Calculated properties

- Cs<sub>3</sub>Ag<sub>3</sub>AsP (R3m, no. 160): hybrid DFT (HSE06) calculated E<sub>gap</sub> 2.1 eV
- Au<sub>5</sub>CuBi (P4/mmm, no. 123), Ni-for-Cu substitution, 1 out of 4: vdW-DF2 (remark: doubtful: it includes the strain energy of another functional's geometry) substitution energy 0.5 eV
- MnGaGe (I4/mmm, no. 139), (001) face, 17.2 Å slab: DFT (PBEsol) near-Fermi-level density of states (DOS, window half-width ≈ 0.2 eV) 0.669 states/eV per atom, electron spin polarization in an energy window around E<sub>F</sub> -33.99 %, maximum atom-resolved spin moment 2.038 μB
- ZrTiSiGe (Pm), (010) surface, 9.2 Å film: hybrid DFT (HSE06) calculated E<sub>gap</sub> 0.0 eV
- SrAu<sub>2</sub>AgGe (Imm2, no. 44): v2-sregTM near-Fermi-level density of states (DOS, window half-width ≈ 0.2 eV) 0.432 states/eV per atom
- HfWZn4 (F-43m), neutral Zn-on-W antisite, 24-atom cell, from the pure elements: WC (remark: doubtful: it includes the strain energy of another functional's geometry) defect formation enthalpy ΔH<sub>f</sub> -0.4 eV
- Ga<sub>4</sub>NP<sub>2</sub>As (P3m1, no. 156), neutral Ga on the As site, supercell size: 32 atoms, reference: pure elements: PET-MAD-S 1.6 (machine-learned potential) defect formation enthalpy ΔH<sub>f</sub> 1.8 eV
- CaTeO<sub>4</sub> (Pbcn, no. 60): DFT (r2SCAN) lattice constant a 5.234 Å, lattice constant b 12.69 Å, c-axis length 5.004 Å
- Mn<sub>3</sub>Fe<sub>3</sub>Ni<sub>4</sub> (P4/mmm, no. 123), (110) face, 3.5 Å slab: DFT (PBEsol) average nearest-neighbor distance 2.400 Å, slab thickness between the outermost nuclei 2.165 Å, minimum interatomic distance 2.279 Å
- NpPd2Ge2 (I4/mmm), (100) surface, 8.2 Å film: DFT-LDA (remark: doubtful: the result may have an error that comes from the set-up or the analysis) maximum atom-resolved spin moment 3.826 μB
- LaFI<sub>2</sub> (P6<sub>3</sub>/mmc, no. 194), nanosheet, thickness 1 layer: HSE06+D3 ionisation energy 7.2 eV
- Mg<sub>2</sub>RhSi (P6<sub>3</sub>/mmc, no. 194), (10-10) face, 10.8 Å slab: rev-vdW-DF2 (remark: doubtful) near-Fermi-level density of states (DOS, window half-width ≈ 0.2 eV) 0.406 states/eV per atom
- Y<sub>3</sub>Cu<sub>2</sub>Ag (P4/mmm, no. 123): WC near-Fermi-level density of states (DOS, window half-width ≈ 0.4 eV) 0.734 states/eV per atom
- Ba<sub>2</sub>SrRu<sub>3</sub>O<sub>9</sub> (R-3m, no. 166): DFT (r2SCAN) E<sub>f</sub> -2.0 eV atom⁻¹
- Sc<sub>5</sub>Ga<sub>2</sub>Sn (Fmmm, no. 69), neutral Sc on the Ga site, 32-atom simulation cell: DFT (r2SCAN) average outward breathing displacement of the defect's nearest neighbours 0.103 Å, maximum host-atom displacement Δr<sub>max</sub> 0.196 Å
- BaPdSi (P2<sub>1</sub>3, no. 198), (001) face, 6.6 Å slab: DFT (PBEsol) near-Fermi-level density of states (DOS, window half-width ≈ 0.2 eV) 0.561 states/eV per atom